DFT results

compound & symmetry & method & formation energy [eV/atom] \\
\hline
Cu$_2$Ga$_2$Se$_3$S & C2 & MS-B86bl & -0.42 \\
LaPd$_5$P & P4/mmm & DFT (LDA) & -0.68 \\